Cd2ZnS3 (Cmc21), temperature: 600, bands: hse06, carriers: electrons, doping: 19; AMSET without the carriers' screening of phonons (r2SCAN's bands fitted to HSE06's, with spin-orbit coupling); electron mobility at 600 K (AMSET): 79 cm²/(V s); electron drift mobility along the second-best axis at T = 600 K from AMSET: 80 cm²/(V s); fraction of electron scattering due to polar phonons in the pure crystal at 600 K: 95 %; Fröhlich scattering rate for electrons in the pristine material at 600 K: 104.8 per ps; AMSET carrier mobility at an n-type doping level of 10¹⁹ cm⁻³ and T = 600 K: 60 cm²/(V s); n-type electrical conductivity from AMSET at a carrier density of 10¹⁹ cm⁻³ and T = 600 K: 97 S/cm
Cu2CdGeSe2S2 (C2); AMSET without the carriers' screening of phonons (r2SCAN's bands fitted to HSE06's, with spin-orbit coupling); electron mobility at 600 K (AMSET): 253 cm²/(V s); peak n-type thermoelectric power factor S²σ at 600 K from AMSET: 7.2 μW/(cm K²); Seebeck coefficient calculated with AMSET at 600 K and an electron concentration of 10¹⁹ cm⁻³: -160 μV K⁻¹; peak n-type ZT at 600 K with an assumed lattice thermal conductivity: 0.35; electron drift mobility along the second-best axis at T = 600 K from AMSET: 243 cm²/(V s); Fröhlich scattering rate for electrons in the pristine material at 600 K: 39.5 per ps